Within transition-state theory with Eckart tunneling on PW6B95-D3(BJ)//ωB97X-D3(BJ), the gas-phase ligand exchange SiBr3CH3 + Al(CH3)3 → SiBr2(CH3)2 + Al(CH3)2Br (remark: not checked against measurements) is found to have a common logarithm of the high-pressure limiting rate coefficient in cm³ molecule⁻¹ s⁻¹ at 100 °C of -26.1, a common logarithm of the high-pressure limiting rate coefficient in cm³ molecule⁻¹ s⁻¹ at 200 °C of -23.9, a common logarithm of the high-pressure limiting rate coefficient in cm³ molecule⁻¹ s⁻¹ at 300 °C of -22.4 and a common logarithm of the high-pressure limiting rate coefficient in cm³ molecule⁻¹ s⁻¹ at 400 °C of -21.4.

a Sb monomer at a close-packed step on V(110) was studied in transition-state theory on r2SCAN+rVV10 with PBEsol's prefactor (remark: this method missed its lab check on barriers), where its k_hop,down per path (T = 25 °C) equals 3.3e-09 s⁻¹, its k_hop,down per path (T = 100 °C) equals 5e-05 s⁻¹, its k_hop,down per path (T = 250 °C) equals 2.9 s⁻¹ and its k_hop,down per path (T = 400 °C) equals 1300 s⁻¹.

SiHCl3 adsorbed on Si-terminated MnP-type RhSi(011) (axes b < a < c) precovered with 20.2 Rh per nm² (1.58 nm² cell) was studied in rev-vdW-DF2 (remark: this method missed its lab check on clean surfaces; an adsorbed state may be short-lived; it may split as it lands), where its Ead (negative = bound) equals -0.82 eV and its ΔΔE_ads vs. clean surface (positive = weaker binding) equals -0.33 eV.

Within r2SCAN meta-GGA, InAs (F-43m) with Ca on 6.25% of the In sites (1.1×10²¹ cm⁻³) (periodic array of neutral dopants, at the undoped r2SCAN+rVV10 lattice, no spin-orbit coupling) (remark: not checked against measurements) is found to have a calculated host bandgap before doping of 0.128 eV.

the reactant complex (RC) of the oxidative addition IrH(PF3)3(g) + N2H4(g) → IrH(NH2)2(PF3)3(g) (singlet) was studied in r2SCAN-D4//ωB97X-D3(BJ) (remark: not checked against measurements; strong spin-orbit coupling is left out), where its enthalpy relative to the separated reactants at 298 K equals -88.9 kJ mol⁻¹.

Within r2SCAN ΔSCF on r2SCAN+rVV10 geometries, a surface Ga atom (bonded to 3 N, and to Cl of the adsorbate; level with the adsorbate-free surface's top heavy atom; one of 2 alike) beside intact adsorbed TiCl4 on bare (10-10) face of GaN (coverage 1.01 per nm²) (remark: its lab check passed, but had no case like this; partly dissociated, with a bond stretched by over 18%) is found to have a Ga 2p3/2 CLS relative to the substrate component of 0.32 eV, a Ga 2p3/2 CLS in the initial-state approximation, relative to the substrate peak of 0.22 eV and a final-state relaxation term in BE(Ga 2p3/2) − BE(substrate Ga 2p3/2) of 0.10 eV.

An O atom (neighbours Ga at 1.89 Å (which has 4 O), Ga at 1.92 Å (4 O), Ga at 1.97 Å (5 O); 2.43 Å from the defect) at an O vacancy holding one H (charge +1; as H on metal; the missing O was bonded to 3 Ga; nearest metals Ga at 1.7 Å, Ga at 2.0 Å, Ga at 2.3 Å, Ga at 3.3 Å and In at 3.5 Å) in amorphous oxide of In and Ga in the atomic ratio 1:1 was studied in r2SCAN ΔSCF (remark: not checked against measurements; a learned potential made the glass; without the cell's charged background, about 0.2 eV higher per unit of positive charge), where its ΔBE(O 1s) relative to the O mean in the defect-free film equals 1.04 eV.

The etch step *PH2 + *PH → *P + PH3(g) (PH3 forming from PH2 and a neighbouring PH; once the site has reacted with 3 HCl) on bare InP(110) (1.47 nm² cell) was studied in ωB97M-V//r2SCAN+rVV10 (remark: not checked against measurements; the initial surface may have a lower form; the reference surface relaxed to a lower form), where its ΔE to the separated products equals 1.33 eV and its reaction energy with the adsorbed products as the final state equals 0.12 eV.

The band of the bend of OH bonded to Si (mixed with the Si-O stretch of OH bonded to Si; the higher in wavenumber of 2 such; one mode per cell) at the reacting site before the step O-HfCl3* + iPrOH → O-HfCl2(OiPr)* + HCl (earlier: HfCl4 binds at O-H and loses Cl as HCl) on (101)-oriented alpha-cristobalite SiO2 with 4.9 Q3 Si-OH surface sites per nm² (1.6 nm² cell) was studied in rev-vdW-DF2 (remark: such values missed their lab check in r2SCAN+rVV10), where its harmonic normal-mode frequency equals 895 cm^-1.

Within rev-vdW-DF2, the reaction Si3H8* → SiH3SiHSiH3* + H* on Si-terminated IrSi(011) (axes b < a < c) precovered with 4.4 PF3 per nm² (1.57 nm² cell) (remark: this method missed its lab check on clean surfaces' barriers; an adsorbate has partly split) is found to have a reverse activation barrier from the separately adsorbed products of 2.04 eV.

Within HSE06 hybrid DFT, Pd(Al) in MgAl2O4 spinel [Fd-3m] (remark: less sure for a partly filled d or f shell; the host's gap may be too narrow) is found to have a (2−/3−) charge transition level above the VBM of 6.43 eV and a (2−/3−) charge transition level below the CBM of 0.75 eV.

Within HSE06 ΔSCF, an O atom (bonded to 2 Ge at 1.77 to 1.80 Å with an angle of 134°; 3.5 Å from the defect's centre; 0.3 Å into the Ge from the interface) at a Ge dangling bond (backed by three Ge) (charge -1; 2.0 Å into the Ge from the interface) in a stack of model 2 of the GeO2/Ge(001) interface (remark: atoms' shifts narrowly missed their lab check; one small model of the interface) is found to have an O 1s core-level shift relative to the same atom in the defect-free structure of -0.43 eV.

Within HSE06 on r2SCAN geometries, O interstitial at the C core of the vacancy-type Frank partial in hexagonal SiC [P63mc] (4H polytype, Burgers vector 1/4[0001], line along ⟨11-20⟩, fault plane (0001), lowest core structure found, one defect per 12.3 Å of line) (remark: the same calculation in r2SCAN missed its lab check in Si; the clean core has a lower form, which was corrected for) is found to have a defect–dislocation binding energy at EF = EV + 0.74 eV, positive for attraction of 5.54 eV and a defect–dislocation binding energy at EF = EV + 2.27 eV, positive for attraction of 4.17 eV.

F on O's site next to Ga on Hf's site in HfZrO4 [Pc] (polar orthorhombic phase, Hf and Zr in alternate (001) planes, charge +1, spin 1/2, on the O site with 2 Hf and 1 Zr at a mean 2.11 Å, about C1 symmetry, nucleus: Hf with 7 O at 2.01 to 2.40 Å, 2.4 Å from the atom with the most spin) was studied in PBEsol on HSE06 geometries (remark: a lower, rearranged state exists), where its atomic spin population (Voronoi partitioning) equals -0.008 electrons.

The band of the Si-H stretch of SiH bonded to three Mo (2 modes per cell) at the reacting site after the step Si2H6 → SiH3* + SiH3* on pristine Mo(110) (1.1 nm² cell) was studied in rev-vdW-DF2 (remark: not checked against measurements; the product may have lower forms), where its out-of-plane IR intensity per cell equals 66 km/mol.

Within r2SCAN meta-GGA, interstitial molecular O2 in amorphous In-Ga-Zn-O with In:Ga:Zn of 1:1:2 (mean over sites beside voids, Fermi level at the conduction band minimum, against O2 gas) (remark: a learned potential made the glass; not checked against measurements, and a related check on crystals missed; without dispersion) is found to have a defect formation energy, q = -1 of 0.14 eV and a defect formation energy, q = -2 of -0.22 eV.

B(In) in bixbyite In2O3 (C2-symmetric In site, charge +2, B relaxed off the site) was studied in r2SCAN meta-GGA, where its B off-centering distance d_off equals 0.82 Å.

The (Sc(Hf)–Si(Hf)) defect complex in o-HfO2 [Pca21] (charge -2, spin 1/2, about C1 symmetry, nucleus: O with 1 Si at 1.69 Å, 1 Sc at 2.13 Å and 1 Hf at 2.17 Å, 1.69 Å from the atom with the most spin) was studied in PBEsol on HSE06 geometries (remark: the electron may be partly the host's own; the sign means little, as η is near 1), where its quadrupolar coupling constant χ of oxygen-17 equals -2.83 MHz.

Within r2SCAN meta-GGA, Mn(i) in hexagonal Ti3SiC2 [P63/mmc] (remark: not checked against measurements) is found to have a dissolution energy of Mn, referenced to bulk Mn of 1.38 eV.

the elementary step Al(CH3CH(CH2)CH3)2* + RuF5* → Al(CH3CH(CH2)CH3)2F* + RuF4* over RuAl(100) with Al termination was studied in rev-vdW-DF2 (remark: this method missed its lab check; a lower minimum lies just before the saddle; only an estimate, as no saddle converged), where its transition-state energy relative to the separately adsorbed reactants equals 0.22 eV.

the short-circuited Ru/wz-AlN/Ru heterostructure with all layers (0001)-oriented (8 cation planes thick, hcp Ru strained to fit the film, abrupt single-domain model, with 2/3 N added for each outermost cation at its top interface, polarized away from the top interface, planes counted from the interface that the polarization points away from) was studied in r2SCAN+rVV10 (remark: not checked against measurements), where its g(EF) for cation layer 7 equals 0.0046 per eV per cation and its g(EF) for cation layer 8 equals 0.013 per eV per cation.

Pd(Zn) in cubic MgZn7Se8 [F-43m] (an ordered alloy, on the 4b site with 4 Se neighbours at a mean 2.47 Å) was studied in HSE06 hybrid DFT (remark: less sure for a partly filled d or f shell; the host's gap may be too narrow), where its (+/0) charge transition level above the VBM equals 0.39 eV, its (+/0) charge transition level below the CBM equals 2.11 eV, its (0/−) charge transition level above the VBM equals 1.31 eV and its (0/−) charge transition level below the CBM equals 1.19 eV.

Within RPBE ΔSCF on r2SCAN+rVV10 geometries, a Cl atom (bonded to 3 Rh of the surface; one of 2 alike) of the adsorbed product of the step TiCl3* → TiCl2* + Cl* (earlier: TiCl4 dissociates at its bond to Cl) on bare Rh(111) surface (coverage 1.01 per nm²) (remark: its lab check passed, but had no case like this; the product may have lower forms) is found to have a Cl 2p3/2 binding energy (referenced to the Fermi level, calibrated to one measured line) of 198.65 eV.

As measured, RuSi (α, CsCl type, Pm-3m) at ambient pressure has a = 2.9 Å. Within r2SCAN meta-GGA, cubic RuSi [Pm-3m] (under a constant hydrostatic pressure of 8 GPa) is found to have a lattice constant a of 2.887 Å.

A hydroxyl's O at interstitial H (charge -1; with two electrons trapped on metals) in amorphous oxide of Ga and Zn in the atomic ratio 1:5 was studied in LAK ΔSCF on r2SCAN geometries (remark: a learned potential made the glass; some sites may ionize in a larger cell; most sites include a lasting rearrangement of the glass; most sites are probably less stable than at charge +1), where its 1σ width of the O 1s core-level shift (CLS) distribution for 30 sites equals 0.43 eV.

the reaction CH3* → CH2* + H* on Co/Si-terminated CoSi(100) precovered with 6.8 CH3 per nm² (1.17 nm² cell) was studied in RPBE//rev-vdW-DF2 (remark: the layer rearranges into a higher form than its reference, and a lower one may exist), where its ETS − EIS, with the adsorbed reactant as initial state equals 0.53 eV and its reverse activation barrier from the separately adsorbed products equals 0.14 eV.

Within r2SCAN+rVV10 on rev-vdW-DF2 geometries, an ordered monolayer of the amine C8H19N (R-NH2 → RNH2*, R = octyl) on clean iridium (111) surface (3.93 molecules per nm², 1 per cell) (remark: not checked against measurements; a thicker slab probably binds a little more strongly) is found to have an average reaction energy per adsorbate (uncoated surface and gas as reference, negative = favourable) of -1.94 eV.

Within PBEsol on r2SCAN geometries, Cd(Ta) in tetragonal TiTaN2 [I41/amd] (an ordered alloy) (remark: not checked against measurements) is found to have a solution energy of Cd relative to bulk Cd and bulk Ta of 4.21 eV.

Within ωB97M-V//ωB97X-D3(BJ), the gas-phase dissociation WCl5(NEt2) → WCl5 + NEt2 (remark: not checked against measurements) is found to have a 0 K bond dissociation energy of 1.91 eV.

Within LC-ωPBE-D3(BJ)/SMD//B3LYP-D4, F⁻-induced Si–Ge bond scission in the SiGe model cluster Si(OH)3-Ge(SiH3)3 in water (3 further explicit waters, etchant at 1 mol/L, associative path) (remark: this method missed its lab check; the change with temperature is unreliable; ωB97M-V's barriers for Ge and SiGe are far above those from measured etch rates) is found to have a lg(k/s⁻¹) per bond from Eyring theory at 80 °C and c(etchant) = 1 mol/L of 4.3.

Within HSE06 hybrid DFT, Ni(Hf) in hafnon (HfSiO4) (in its lowest form at each charge) (remark: the supercell may bias an open shell's anisotropy; not checked against measurements) is found to have a ΔE_form at ε_vol = -1.5% (hydrostatic), q = -1, EF at VBM of -76 meV, a ΔE_form at ε_vol = +1.5% (hydrostatic), q = -1, EF at VBM of 54 meV, a strain-induced shift in formation energy under -2% in-plane biaxial strain on (001), q = -1, EF = E_VBM of -288 meV, a strain-induced shift in formation energy under +2% in-plane biaxial strain on (001), q = -1, EF = E_VBM of 86 meV, a change in defect formation energy at -1% strain under uniaxial stress along [100] for charge state -1, most favorable orientation, Fermi level at the VBM of -75 meV and a change in defect formation energy at +1% strain under uniaxial stress along [100] for charge state -1, most favorable orientation, Fermi level at the VBM of 18 meV.

An O atom (of a hydroxyl; neighbours In at 2.08 Å (which has 3 O), In at 2.21 Å (6 O), In at 2.43 Å (5 O); H at 1.017 Å; 1.02 Å from the defect) at interstitial H (charge -1; as a hydroxyl; nearest metals In at 2.6 Å, In at 2.6 Å, In at 2.7 Å, In at 2.8 Å and In at 3.1 Å) in amorphous oxide with a metal composition of In:Ga:Zn = 10:1:1 was studied in HSE06 ΔSCF on r2SCAN geometries (remark: a learned potential made the glass; it may ionize in a larger cell; metals trap two of the electrons, and in HSE06 such forms are almost never as stable as charge +1; without the cell's charged background, about 0.2 eV higher per unit of positive charge), where its ΔBE(O 1s) relative to the O mean in the defect-free film equals 1.17 eV.